Calculated properties

tetragonal BaScF (space group I4/mmm) | r2SCAN meta-GGA | cell volume per atom: 30.4 Å^3/atom
LiCo2Ga (space group I4/mmm) | r2SCAN meta-GGA | cell volume per atom: 11.7 Å^3/atom
MgBe4Se5 (space group Cc) | r²SCAN+rVV10 | cell volume per atom: 18.7 Å^3/atom
orthorhombic nickel tellurite (space group Pnma) | r²SCAN+U+rVV10 | cell volume per atom: 11.6 Å^3/atom
triclinic Ba3GaTiN4 (space group P-1) | r2SCAN meta-GGA | cell volume per atom: 20.1 Å^3/atom
orthorhombic Ti4Cr2AlSn (space group Pmmm) | r2SCAN meta-GGA | cell volume per atom: 16.6 Å^3/atom
HoCoFeCl7 (space group P-1) | r²SCAN+U+rVV10 | cell volume per atom: 25.5 Å^3/atom
monoclinic VB2O4 (space group P21/c) | r²SCAN+U | cell volume per atom: 8.4 Å^3/atom